| Formula | Space group | Method | Result |
|---|---|---|---|
| C20H18N2O6 | P-1 | r²SCAN with spin–orbit coupling | valence spin splitting 0.00 meV; valence spin splitting coefficient α 0.00 eV Å; conduction spin splitting 0.00 meV; conduction spin splitting coefficient α 0.00 eV Å |
| BaCa₂Al | P4/mmm, tetragonal | r²SCAN | net magnetic moment 0.00 μB/atom |